When Pd7Cu2 (C2/m) is calculated with r2SCAN meta-GGA, the net magnetization is 0.091 T and the P(E_F) is -19 %. When Ba6Au3Sb (P21/m) is calculated with r2SCAN meta-GGA, the antimony 5p occupation number per atom is 4.9 and the occupied Sb 5p band center relative to the Fermi level is -1.88 eV. We ran r2SCAN meta-GGA on Li4GaRuO6 (C2) and found that its largest sphere-integrated spin magnetic moment is 1.60 μ_B. When B20 RuGe (P213) is calculated with r2SCAN meta-GGA, the ruthenium 4d occupation number per atom is 7.4, the centroid of the occupied Ru 4d PDOS (E_VBM = 0) is -2.81 eV, the germanium 4s occupation number per atom is 1.3, the centroid of the occupied Ge 4s PDOS (E_VBM = 0) is -9.49 eV, the germanium 4p occupation number per atom is 2.6 and the centroid of the occupied Ge 4p PDOS (E_VBM = 0) is -4.41 eV. We ran r2SCAN meta-GGA on CaMnGe2 (P21/m) and found that its formation energy per atom is -0.4 eV/atom. When CeThTiN4 (Cmcm) is calculated with r2SCAN meta-GGA, the electric field gradient (EFG) V_zz at thorium nuclei is -39.8 ×10²¹ V/m², the electric field gradient asymmetry η at the thorium nucleus is 0.03, the unsigned quadrupole coupling constant (QCC) of Th is 2992 MHz, the highest ν_NQR(Th) is 897 MHz, the electric field gradient (EFG) V_zz at titanium nuclei is 8.80 ×10²¹ V/m² and the electric field gradient asymmetry η at the titanium nucleus is 0.01. We ran r2SCAN with spin–orbit coupling on LaGaV2O8 (P-3m1) and found that its SOC-induced valence-band spin splitting is 0.00 meV, its valence-band spin-splitting coefficient α is 0.00 eV Å, its conduction-band spin splitting is 0.00 meV and its conduction-band spin-splitting coefficient α is 0.00 eV Å. We ran r2SCAN meta-GGA on MoRh7 (Fm-3m) and found that its 4d-projected local density of states at the Fermi level per eV per molybdenum atom is 0.89 and its 4d-projected local density of states at the Fermi level per eV per rhodium atom is 0.96. When Na4HgP2 (R-3m) is calculated with r2SCAN+rVV10, the formation energy per atom is -0.5 eV/atom. We ran r2SCAN meta-GGA on TlCrGeS3 (P21/m) and found that its magnitude of the spin contribution to the chromium magnetic moment in the presence of SOC is 2.77 μ_B and its total m_s (with SOC) is 3.00 μB per formula unit. When LiBaBS3 (P21/c) is calculated with r2SCAN meta-GGA, the mean Bader effective charge Q_B of Li is 0.89 e, the mean Bader effective charge Q_B of Ba is 1.55 e, the mean Bader effective charge Q_B of B is 1.75 e and the mean Bader effective charge Q_B of S is -1.39 e. We ran r2SCAN meta-GGA on LaPdCuSb2 (P4/nmm) and found that its lanthanum 5d occupation number per atom is 2.1, its occupied La 5d band center relative to the Fermi level is -2.63 eV, its lanthanum 4f occupation number per atom is 0.2, its occupied La 4f band center relative to the Fermi level is -1.65 eV, its palladium 4d occupation number per atom is 9.4 and its occupied Pd 4d band center relative to the Fermi level is -3.18 eV. When K3CeBi2S6 (C2/m) is calculated with r2SCAN+rVV10, the cerium site moment is 1.00 μ_B. We ran r2SCAN meta-GGA on Y3IrAu2Zn3 (P-62m) and found that its unscreened plasma energy of the conduction electrons is 3.93 eV, its minimum principal-axis bare plasma energy ħω_p,min is 3.34 eV, its lowest volume plasmon energy E_p is 13.58 eV, its negative of the ratio of the real to the imaginary part of the permittivity at 633 nm is 0.48, its α_s (opaque sample) is 37 % and its daylight transmittance of a 10 nm film is 33 %. We ran r2SCAN meta-GGA on Na2CdSn (P63/mmc) and found that its shear modulus of elasticity is 20.5 GPa, its Young's modulus (Y) is 49.2 GPa, its Poisson's ratio is 0.20, its ρ is 4.23 g/cm^3, its incompressibility K is 25.4 GPa and its elastic anisotropy (universal index) is 0.68. We ran r2SCAN meta-GGA on Ba2Mg12In5 (R-3m) and found that its nearest-neighbour In–In distance is 2.92 Å, its first-neighbor distance r(Mg–In) is 3.01 Å, its nearest-neighbour Mg–Mg distance is 3.06 Å and its first-neighbor distance r(Ba–In) is 3.57 Å. We ran r2SCAN meta-GGA on La2MgAu4Si3 (P-4m2) and found that its theoretical band gap is 0.0 eV. We ran r2SCAN meta-GGA on PdPt2Cu9 (P4/mmm) and found that its mean Bader effective charge Q_B of Pd is -0.40 e, its mean Bader effective charge Q_B of Pt is -0.69 e and its mean Bader effective charge Q_B of Cu is 0.20 e. We ran HSE06 hybrid DFT on TlBiF4 (P21/m) and found that its theoretical band gap is 4.8 eV. When CuSnVS4 (Imma) is calculated with r2SCAN meta-GGA, the net magnetic moment μ is 0.0 μ_B/atom. We ran r2SCAN meta-GGA on Sn2AsS (R-3m) and found that its unscreened plasma energy of the conduction electrons is 5.74 eV, its lowest volume plasmon energy E_p is 1.13 eV, its energy width of the transparent range above the plasmon is 0.00 eV, its α_s (opaque sample) is 39 %, its daylight transmittance of a 10 nm film is 8 % and its hyperbolic bandwidth is 0.00 eV. We ran r2SCAN meta-GGA on AgSeF5 (Cc) and found that its valence-band hole effective mass at an angle of 6° to the reciprocal axis c* is 5.5 m₀ and its hole effective mass at 6 degrees from the crystallographic a direction is 15 m₀. When CuPuCl6 (C2/m) is calculated with r2SCAN+rVV10, the copper site moment is -0.58 μ_B and the plutonium site moment is 3.90 μ_B. We ran r2SCAN+U on InCrAsO6 (P42nm) and found that its net magnetization is 0.25 T.